Computed values

| formula | system | functional | remark | result |
|---|---|---|---|---|
| hydroxylated α-cristobalite SiO<sub>2</sub>(101) (single silanols, 4.9 OH/nm²) | band of the rock of CH3 bonded to Si (mixed with the antisymmetric Si-C stretch of CH3 bonded to Si; the 3rd highest in wavenumber of 3 such; 2 modes per cell) at the reacting site before the step O-SiMe3* + AlMe2(OiPr) → O-AlMe(OiPr)* + SiMe4 (earlier: SiMe3(NMe2) binds at O-H and loses NMe2 as HNMe2), simulation cell of 1.6 nm² | r2SCAN+rVV10 | not checked against measurements | IR band intensity per simulation cell (electric field along the surface normal) 0.5 km/mol |
| β-Si<sub>3</sub>N<sub>4</sub>(0001) with 6.0 NH<sub>2</sub>/nm² and 6.0 NH/nm² | band of the antisymmetric Si-N stretch of NH bonded to two Si (one mode per cell) at the reacting site after the step N-H* + MoF6 → N-MoF5* + HF, simulation cell of 1.5 nm² | DFT-PBEsol | not checked against measurements; other bonds also changed, which the equation doesn't show; the product may have lower forms; less sure, as it couples to atoms that were held; rough, from few k-points | integrated IR absorption intensity per cell, summed over both in-plane polarisations 360 km/mol |
| clean Si(001)-2×1 | band of the rock of BH2 bonded to Ge (one mode per cell) at the reacting site after the step BH3(g) → BH2* + H* (at neighbouring atoms of two dimers in one row (bare Si and bare Ge)), 2.4 nm² cell | r2SCAN+rVV10 | not checked against measurements; the product may have lower forms | IR band intensity per simulation cell (electric field along the surface normal) 0.1 km/mol |